{"formula": "atomic H adsorbed on N/Ti-terminated TiN(100)", "xc": "rev-vdW-DF2", "shortest bond from adsorbate H to surface Ti [Å]": 1.77}
{"formula": "atomic H adsorbed on bare C54-TiSi2(001)", "case": "coverage 0.64 per nm²", "xc": "r2SCAN+rVV10", "remark": "the thin slab distorts; the surface is metastable, as it has a lower form", "shortest bond from adsorbate H to surface Ti [Å]": 1.99, "shortest bond from adsorbate H to surface Si [Å]": 1.66}